ωB97X-D3(BJ) predicts that the bimolecular gas-phase insertion step SiCl₂ + GeH₄ → GeH₃SiHCl₂ has a Hirshfeld charge on Ge in the product of 0.18 e and a Hirshfeld charge on Si in the product of 0.26 e.